Simulation summary

ordered Cd$_{0.75}$Hg$_{0.25}$Te [P-43m, #215] by GGA-PBEsol -> ΔE$_f$ -0.27 eV/atom
NbSnS4 [C2/m] by optB88-vdW (remark: doubtful: it includes the strain energy of another functional's geometry) -> ΔE$_f$ -0.79 eV/atom
TiHfCN [P4/mmm] by GGA-PBEsol -> ΔE$_f$ -1.44 eV/atom
Sn$_3$S$_2$TeSe$_3$, two-dimensional (2D) nanosheet by GGA-PBEsol -> ΔE$_f$ -0.29 eV/atom
W3Ge2Si4 [Fmm2] by optB86b-vdW (remark: doubtful: it includes the strain energy of another functional's geometry) -> ΔE$_f$ -0.17 eV/atom
AlIn$_2$GaO$_6$ [R3, #146] by GGA-PBE (remark: doubtful: it includes the strain energy of another functional's geometry) -> ΔE$_f$ -1.92 eV/atom
InGaSeTe [P3m1] by MACE-MPA-0+D3(BJ) (machine-learned potential) -> ΔE$_f$ -0.41 eV/atom
low quartz (SiO$_2$) by PW91 (remark: doubtful: it includes the strain energy of another functional's geometry) -> ΔE$_f$ -2.74 eV/atom; vs experimental value: formation enthalpy -910.7 kJ/mol (c II, 298.15 K, crystalline form stable below 848 K)
La$_3$Ag$_4$Sn$_4$ [Immm, #71] by r²SCAN+SOC (remark: doubtful: it includes the strain energy of another functional's geometry) -> ΔE$_f$ -0.64 eV/atom
ZnTiAs$_2$S$_8$ [C2, #5], two-dimensional (2D) nanosheet, 1L nanosheet by r²SCAN+D3(BJ) -> ΔE$_f$ -0.47 eV/atom
Co$_2$PtNi$_2$ [R3m, #160] by r²SCAN (remark: doubtful: it includes the strain energy of another functional's geometry) -> ΔE$_f$ 0.03 eV/atom
L12 Ag3Au [Pm-3m] by GGA-PBE (remark: doubtful: it includes the strain energy of another functional's geometry) -> ΔE$_f$ -0.02 eV/atom
Cs$_3$SnPb$_2$Br$_9$ [P-3m1, #164] by GGA-PBE -> ΔE$_f$ -1.37 eV/atom
alpha-NaS [P-62m] by GGA-PBEsol -> ΔE$_f$ -0.84 eV/atom; vs experimental value: formation enthalpy -48.1 kcal/mol, or -1.04 eV/atom (298 K)
Zr$_2$Ni$_2$In [P4/mbm, #127] by GGA-PBE -> ΔE$_f$ -0.52 eV/atom
BiPO$_4$ [Cmcm, #63] by MS2 (remark: doubtful: it includes the strain energy of another functional's geometry) -> ΔE$_f$ -2.05 eV/atom; vs experimental value: BiPO4 (monoclinic, P21/c): formation enthalpy -1173 kJ/mol